{"compound": "a shorted capacitor of tetragonal (P4mm) BaTiO3 (001) between Pt(001) electrodes", "system": "17 cation planes thick, ending in BaO, fcc Pt strained to fit the film, abrupt single-domain model, with Sr in place of all the outermost cations at its top interface, polarized toward the top interface, planes counted from the interface that the polarization points away from", "method": "r²SCAN+rVV10", "remark": "not checked against measurements", "polar cation–anion off-centring along the film normal in cation layer 13 [Å]": 0.12, "polar cation–anion off-centring along the film normal in cation layer 14 [Å]": 0.14, "polar cation–anion off-centring along the film normal in cation layer 15 [Å]": 0.13, "polar cation–anion off-centring along the film normal in cation layer 16 [Å]": 0.14, "polar cation–anion off-centring along the film normal in cation layer 17 [Å]": -0.06}